Calculated properties

crystal  case  method  remark  result
the reaction O3* → O2* + O* on Ru(10-15) precovered with 8.9 O per nm²  1.35 nm² cell  harmonic transition-state theory on RPBE//rev-vdW-DF2  an adsorbed state may be short-lived; it may split as it lands; the layer rearranges into a higher form than its reference, and a lower one may exist; the search may have missed a lower arrangement of the layer; the barrier may be far too high, as the top wasn't joined to the reactant; no saddle, as the path falls straight to the products  log10 of the forward rate constant in s⁻¹ (200 °C) 8.5; log10 of the forward rate constant in s⁻¹ (300 °C) 9.3; log10 of the forward rate constant in s⁻¹ (400 °C) 9.9
reaction Hf(CpH)(NH2)Cl2* → Hf(CpH)(NH2)Cl* + Cl* on Hf/N-terminated HfN(100)  -  harmonic transition-state theory on rev-vdW-DF2  this method missed its lab check on barriers  log10 of the forward rate constant in s⁻¹ (200 °C) 9.9; log10 of the forward rate constant in s⁻¹ (300 °C) 10.4; log10 of the forward rate constant in s⁻¹ (400 °C) 10.8; log10 of the backward rate constant in s⁻¹ (300 °C, per site at unit coverages) 9.4
reaction SiH3Cl* → SiH2Cl* + H* on Ru/Si-terminated CsCl-type RuSi(110) precovered with 7.2 Cl per nm²  in-plane cell area 0.97 nm²  harmonic transition-state theory on rev-vdW-DF2  this method missed its lab check on clean surfaces' barriers; the layer rearranges into a higher form than its reference, and a lower one may exist; the surface itself rearranges  log10 of the forward rate constant in s⁻¹ (200 °C) 9.9; log10 of the forward rate constant in s⁻¹ (300 °C) 10.4; log10 of the forward rate constant in s⁻¹ (400 °C) 10.8
reaction Al(C2H5)3Cl* + TiCpCl2* → Ti(C2H5)CpCl2* + Al(C2H5)2Cl* on Al-terminated Al3Ti(110)  -  harmonic transition-state theory on rev-vdW-DF2  this method missed its lab check on barriers; only an estimate, as no saddle converged  log10 of the forward rate constant in s⁻¹ (200 °C, per site at unit coverages) -6.1; log10 of the forward rate constant in s⁻¹ (300 °C, per site at unit coverages) -3.0; log10 of the forward rate constant in s⁻¹ (400 °C, per site at unit coverages) -0.7